Q: What does PBEsol give for hexagonal SnSc2NiO6 (P-6m2)?
A: The a is 3.479 angstrom, the c is 11.10 angstrom, the ρ is 5.185 g/cm3 and the mean distance to the closest neighbouring atom is 1.972 angstrom.

Q: What does PBE give for rhombohedral ZnMgSiGeO6 (R3) (biaxial ε_∥ = +1.5%, (0001) plane)?
A: The strain energy per atom is 6.253 meV per atom and the avg. in-plane stress (+ = tension) is 6.727 GPa.

Q: What does GFN1-xTB (tight binding) give for monoclinic ordered WSe1.75S0.25 (Cm) ((001) plane strained biaxially by -3%, remaining dimensions unchanged)?
A: The hole eff. mass (directional harmonic avg.) is 0.613 m_0, the strain energy per atom is 17.26 meV per atom and the avg. in-plane stress (+ = tension) is -5.570 GPa.

Task: estimate the PBE result for tetragonal ordered Hf0.25Ti0.75 (P4/mmm) ([110], [001] shear strain component = +6.75%).
Answer: lowest q = 0 optical phonon frequency ν_opt (minus sign if imaginary) 92.53 cm-1

Task: estimate the PBEsol result for rhombohedral nickelous oxide (R-3m) (biaxial ε_∥ = +2%, (11-20) plane) (remark: doubtful).
Answer: effective mass of electrons 0.94 m_0

Q: What does r²SCAN+D3(BJ) give for In8Te3Se3S2 (Pm) (-1% biaxial strain in the (001) plane)?
A: The strain energy per atom is 1.618 meV per atom and the avg. in-plane stress (+ = tension) is -0.820 GPa.

Task: estimate the PBEsol result for cubic AuNi7 (Fm-3m) ([110], [001] shear strain component = +3%).
Answer: magnetic moment per atom 0.50 μ_B/atom

Q: What does PBEsol give for orthorhombic WAl (Cmmm)?
A: The density of states N(E) averaged over approximately E_F ± 0.2 eV is 0.470 states/eV per atom and the average Fermi velocity is 7.236 10⁵ m/s.

Q: What does PBE give for rhombohedral Zn4SnS3Se2 (R3m)?
A: The hole eff. mass (directional harmonic avg.) is 0.424 m_0.

Q: What does PBEsol give for orthorhombic InYSr2Se5 (Cmc2_1)?
A: The ΔE_f is -1.61 eV/atom.

Task: estimate the Tersoff (force field) result for 4H-SiC (P63mc).
Answer: structural energy difference relative to the P3m1 form -407.1 meV per atom

Q: What does PBEsol give for cubic GeHfO3 (Pm-3m) (remark: doubtful)?
A: The ΔE_f is -2.25 eV/atom.